DFT results

* Rb2SeBr6 (Fm-3m): PET-OMAD-S (machine-learned potential) E_form -1.07 eV/atom
* Pb5S2Se2Te (I4mm), I4mm order with 60% unlike pairs: GGA-PBEsol volume per atom 28.6 Å3/atom
* alpha-Zr (P63/mmc): GGA-PBEsol lowest ω_opt(Γ) (< 0 if imaginary) 66.58 cm-1
* CaSrSn2Se6 (P4/mmm): r2SCAN meta-GGA volume per atom 29.1 Å3/atom